Within ωB97M-V//r2SCAN+rVV10, HfCl4 adsorbed on a full inhibitor layer of hexafluoroacetylacetone (enol) (bound by Hhfac + OH* → C5HO2F6* + H2O; 2.5 per nm²), less one molecule per cell, on amorphous HfO₂ with 6.7×10¹⁴ OH/cm² (1.19 nm² cell) (remark: not checked against measurements; includes a rearrangement of the surface; one patch of a glass that a learned potential made; the reference layer relaxed to a lower form) is found to have a molecular adsorption energy (negative if bound) of -1.80 eV.